First-principles data

Within DFT-r2SCAN, trigonal Li₃Br₂Cl (P3̄m1, no. 164) is found to have an E_form of -1.84 eV/atom.
orthorhombic ThTeS (Pnma, no. 62) was studied in r2SCAN+rVV10, where its E_form equals -1.98 eV/atom.